compound & symmetry & case & method & net magnetization [Bohr magnetons per atom] \\
\hline
orthorhombic Zn3MgCoO5 & Imm2 & - & PBE & 0.30 \\
CsCl-type FeCo(110) surface & - & 7.9 Å thin film & PBE & 2.22 \\
1T-CrTe2 & P-3m1 & sheet, 1 layer & LDA & 0.81 \\
TiAgGe & - & (10-10) surface slab, about 12 Å thick, orientation given in the ordered crystal's axes, with palladium in place of the outermost silver & PBE & 0.14 \\
FeNi & - & (001) surface slab, approximately 9 Å in thickness, {10-10}-oriented in the parent hexagonal frame, manganese in place of the outermost iron & PBEsol & 1.80 \\
L12 Pt3V(111) surface & - & 9.0 Å thin film & LDA & 0.20 \\
CoCu3Al2 & R-3m & (11-20) surface, 5.8 Å film & PBEsol & 0.18 \\
FePdNi & Imm2 & - & LDA & 1.23 \\
hexagonal Mn6YGe6 & P6/mmm & - & PBEsol & 0.88 \\
VNbO4 & P-421m & (100) surface, 4.7 Å film & LDA & 0.33 \\
rhombohedral Ni2PtCo3Fe2 & R3m & - & PBE & 1.49 \\
tetragonal PdCoFe2(110) surface & P4/mmm & 3.9 Å thin film & PBE & 2.00 \\